Simulation summary

TiSnSe$_{4}$ (No. 12) by HSE06+D3(BJ) -> density of states N(E) averaged over approximately E$_{F}$ ± 0.4 eV 0.193 states/eV per atom
FeNiZn$_{4}$CdAg (No. 25), 2/2 superlattice by SOGGA -> density of states N(E) averaged over approximately E$_{F}$ ± 0.4 eV 0.530 states/eV per atom, spin polarization around the Fermi energy -27.26 %, maximum spin magnetic moment on a single atom 2.398 Bohr magnetons
Sc$_{2}$CoNiZn$_{2}$ (No. 51), 2/2 superlattice by WC -> density of states N(E) averaged over approximately E$_{F}$ ± 0.4 eV 0.871 states/eV per atom
FeNiZn4Cd2 (P4/mmm) by PBEsol -> density of states N(E) averaged over approximately E$_{F}$ ± 0.4 eV 0.505 states/eV per atom, spin polarization around the Fermi energy -31.39 %, maximum spin magnetic moment on a single atom 2.223 Bohr magnetons
CoSiGe (P4/nbm), 2 + 2 superlattice by mBEEF -> density of states N(E) averaged over approximately E$_{F}$ ± 0.4 eV 0.368 states/eV per atom
TiSeS (No. 74), 1/1 superlattice by HLE17 -> density of states N(E) averaged over approximately E$_{F}$ ± 0.4 eV 0.218 states/eV per atom
SrAuSn2 (Cmcm) by r2SCAN -> density of states N(E) averaged over approximately E$_{F}$ ± 0.4 eV 0.314 states/eV per atom
BaSrNi$_{2}$Zn$_{2}$Si$_{2}$Ge$_{2}$ (No. 21), 1/1 superlattice by r2SCAN -> density of states N(E) averaged over approximately E$_{F}$ ± 0.4 eV 0.338 states/eV per atom
Sr$_{2}$HgSn (No. 123) by HSE06 -> density of states N(E) averaged over approximately E$_{F}$ ± 0.4 eV 0.314 states/eV per atom
MnCo2 (Fmmm) by LDA -> density of states N(E) averaged over approximately E$_{F}$ ± 0.4 eV 1.726 states/eV per atom, spin polarization around the Fermi energy -16.21 %, maximum spin magnetic moment on a single atom 1.682 Bohr magnetons
L12 Pt$_{3}$Ga (No. 221) by r2SCAN+rVV10 -> density of states N(E) averaged over approximately E$_{F}$ ± 0.4 eV 0.566 states/eV per atom
NiPtGe$_{4}$ (No. 18), 2/2 superlattice by HSE06 -> density of states N(E) averaged over approximately E$_{F}$ ± 0.4 eV 0.282 states/eV per atom
MoSi2-type Ti2Zn (I4/mmm) by PBEsol+SOC -> density of states N(E) averaged over approximately E$_{F}$ ± 0.4 eV 0.904 states/eV per atom
HfTiNb4 (C2/m), 2 + 2 superlattice by BEEF-vdW -> density of states N(E) averaged over approximately E$_{F}$ ± 0.4 eV 1.478 states/eV per atom
In$_{4}$HgSeS$_{2}$ (No. 10) by LDA -> density of states N(E) averaged over approximately E$_{F}$ ± 0.4 eV 0.371 states/eV per atom
LaWFe (No. 74) by r2SCAN-L -> density of states N(E) averaged over approximately E$_{F}$ ± 0.4 eV 1.101 states/eV per atom